GaCrWO6 [P42nm] by r²SCAN+U => net spin moment 0.0 μB per atom